Computed values

Compound; Symmetry; Theory; net spin moment [Bohr magnetons per atom]
Mg3RuPt12; P4/mmm; r2SCAN; 0.00
Ce2MnN3; Immm; r2SCAN; 0.00
Ni9GaAl2; P4/mmm; r2SCAN; 0.23
Zr4Co3Cu; Pmm2; r2SCAN; 0.00
CrMnRuSi; F-43m; r2SCAN; 0.25
RbPuSbO6; Imma; r2SCAN; 0.00
Sc6RhPd2; Immm; r2SCAN; 0.03
Ba6ZnMn2Cl6F12; P-3; r²SCAN+U; 0.37
Cu(BF4)2; C2/m; r²SCAN+U+rVV10; 0.09
CeMn3Cr4O12; Im-3; r²SCAN+U; 1.15
SrEuPBr; R3m; r²SCAN+rVV10; 1.75
Li6NiH8; Fm-3m; r2SCAN; 0.00
FeCo5; Cmmm; r2SCAN; 1.97
Fe12As5; R32; r2SCAN; 1.69
V2Co3Si; P63/mmc; r2SCAN; 0.00
Cu3Zn(P2O7)2; P2_1/c; r2SCAN; 0.00
Cs2CuCrSe4; Fddd; r²SCAN+rVV10; 0.12
MnZr4S8; R-3m; r2SCAN; 0.00
FeAmO3; Pnma; r²SCAN+U; 1.20
CaEu2NbO6; P2_1/c; r2SCAN; 0.00
Ag3RhCl8; C222; r²SCAN+rVV10; 0.00
Sr6IrSb2; P-62m; r²SCAN+rVV10; 0.00
Ti5Nb2Au; I4/mmm; r2SCAN; 0.00
Na3Ce2PuS6; C2/m; r2SCAN; 0.00